At the LDA (VWN) level, the (110) surface of Heusler ZrNi2Ga (space group Fm-3m) (4.3 Å film) (remark: doubtful: it includes the strain energy of another functional's geometry) shows a surface formation energy of 1.87 J m⁻².

According to PET-MAD-S 1.6 (machine-learned potential), the (110) facet of Sr₂PtH₆ (space group No. 64) (5.1-Å-thick slab) has a surface formation energy of 0.69 J m⁻².

According to DFT-LDA, the (001) surface of PdTeI (space group P42/mmc) (8.4 Å film) (remark: doubtful: it includes the strain energy of another functional's geometry) has a surface formation energy of 0.37 J m⁻².

According to GGA-PBEsol, the (110) surface of half-Heusler ScNiSb (space group F-43m) (6.4 Å film) has a surface formation energy of 1.60 J m⁻².

At the PET-MAD-S 1.6 (machine-learned potential) level, the (100) facet of Ir₂Si (space group No. 62) (7.9-Å-thick slab) shows a surface formation energy of 2.49 J m⁻².

At the BEEF-vdW level, the (101) facet of La₉Ga₄ (space group No. 87) (9.3-Å-thick slab) (remark: doubtful: it includes the strain energy of another functional's geometry) shows a surface formation energy of 0.89 J m⁻².

At the r²SCAN+rVV10 level, the (010) facet of MnAlB (space group No. 12) (4.4-Å-thick slab) (remark: doubtful: it includes the strain energy of another functional's geometry) shows a surface formation energy of 2.30 J m⁻².

According to DFT-LDA, the (010) surface of BeZnS2 (space group Pmn21) (21.7 Å film) (remark: doubtful: it includes the strain energy of another functional's geometry) has a surface formation energy of 0.84 J m⁻².

At the HSE level, the (101) facet of Cu₂SiSe₄ (space group No. 121) (18.9-Å-thick slab) (remark: doubtful: it includes the strain energy of another functional's geometry) shows a surface formation energy of 0.19 J m⁻².

At the r²SCAN level, the (11-20) facet of CsFeGaF₆ (space group No. 149) (10.8-Å-thick slab) shows a surface formation energy of 0.37 J m⁻².

At the rev-vdW-DF2 level, the (100) facet of Mg₂Sn₂GeO₈ (space group No. 12) (15.0-Å-thick slab) (remark: doubtful: it includes the strain energy of another functional's geometry) shows a surface formation energy of 1.00 J m⁻².

According to HSEsol+SOC, the (10-10) facet of Sc₆RuP₂ (space group No. 189) (18.5-Å-thick slab) (remark: doubtful: it includes the strain energy of another functional's geometry) has a surface formation energy of 0.92 J m⁻².

According to r²SCAN+rVV10, the (010) facet of PbCdSn₂Te₄ (space group No. 12) (4.4-Å-thick slab) has a surface formation energy of 0.27 J m⁻².

According to MACE-MPA-0 (machine-learned potential), the (11-20) facet of RbHgTlCl₆ (space group No. 149) (3.4-Å-thick slab) has a surface formation energy of 0.05 J m⁻².

At the HSE level, the (11-20) facet of AcTlSe₂ (space group No. 166) (11.3-Å-thick slab) shows a surface formation energy of 0.58 J m⁻².

According to optB88-vdW, the (11-20) surface of Nb4GaC2P (space group P-6m2) (4.8 Å film) (remark: doubtful: it includes the strain energy of another functional's geometry) has a surface formation energy of 2.58 J m⁻².

According to vdW-DF3-opt2, the (010) facet of La₂Co₂Ge₂N (space group No. 12) (9.8-Å-thick slab) (remark: doubtful: it includes the strain energy of another functional's geometry) has a surface formation energy of 1.61 J m⁻².

According to SevenNet-0 (machine-learned potential), the (010) facet of FePt₃Ga (space group No. 15) (7.2-Å-thick slab) has a surface formation energy of 1.48 J m⁻².

At the r²SCAN level, the (001) facet of cadmium diarsenide (space group No. 92) (20.6-Å-thick slab) shows a surface formation energy of 0.35 J m⁻².

According to HSE, the (100) surface of BaAgGa3 (space group I4mm) (4.5 Å film) (remark: doubtful: it includes the strain energy of another functional's geometry) has a surface formation energy of 0.76 J m⁻².

At the r²SCAN+D3(BJ) level, the (11-20) facet of Ti₄SbN₂S (space group No. 187) (4.8-Å-thick slab) shows a surface formation energy of 1.92 J m⁻².

According to BLYP, the (100) facet of LiAuS₂ (space group No. 12) (13.4-Å-thick slab) (remark: doubtful: it includes the strain energy of another functional's geometry) has a surface formation energy of 0.03 J m⁻².

At the DFT-LDA level, the (010) facet of SrTaF₇ (space group No. 11) (3.6-Å-thick slab) (remark: doubtful: it includes the strain energy of another functional's geometry) shows a surface formation energy of 0.55 J m⁻².

At the HSE level, the (11-20) facet of PdAg (space group No. 187) (8.4-Å-thick slab) (remark: doubtful: it includes the strain energy of another functional's geometry) shows a surface formation energy of 1.23 J m⁻².

According to HSE, the (101) facet of SrBe₂N₂ (space group No. 140) (8.9-Å-thick slab) has a surface formation energy of 1.31 J m⁻².

At the r²SCAN+D3(BJ)-ATM level, the (100) facet of Zr₂Zn₃ (space group No. 127) (12.9-Å-thick slab) shows a surface formation energy of 2.07 J m⁻².

At the GGA-PBEsol level, the (100) facet of CsRbPdSe₂ (space group No. 44) (3.8-Å-thick slab) shows a surface formation energy of 0.53 J m⁻².

According to r²SCAN, the (010) facet of Ag₂HgSiS₃Te (space group No. 8) (4.0-Å-thick slab) has a surface formation energy of 0.33 J m⁻².

At the DFT-LDA level, the (11-20) facet of Nb₄B₂SnS (space group No. 187) (8.2-Å-thick slab) (remark: doubtful: it includes the strain energy of another functional's geometry) shows a surface formation energy of 2.87 J m⁻².

According to r²SCAN, the (010) facet of PbSn₂Te₃ (space group No. 71) (15.9-Å-thick slab) has a surface formation energy of 0.21 J m⁻².

According to SevenNet-l3i5 (machine-learned potential), the (110) facet of TaNi₂Al (space group No. 225) (6.3-Å-thick slab) has a surface formation energy of 1.72 J m⁻².

According to HSE, the (010) facet of Sr₂ZnAl₃ (space group No. 8) (7.0-Å-thick slab) (remark: doubtful: it includes the strain energy of another functional's geometry) has a surface formation energy of 0.88 J m⁻².